Cd2HgSe2S (P3m1) by DFT-PBEsol (remark: doubtful: the k-mesh, or the interpolation on it, may be too coarse) => S-wave velocity of the polycrystalline material 1.509 km s⁻¹, θD^el 168.6 K
Sc3In2AlN6 (P3m1), neutral N vacancy (site 4 of 6), 36-atom cell, from the pure elements by PET-OMat-S (machine-learned potential) => defect formation energy 3.25 eV
HfZr (P-6m2) by DFT-PBE => mean density of states in a window of roughly ±0.2 eV centred on EF 0.907 states/eV per atom, average Fermi velocity 3.112 10⁵ m/s
As3Ga2In (Imm2) by DFT (LDA) => formation energy -0.27 eV/atom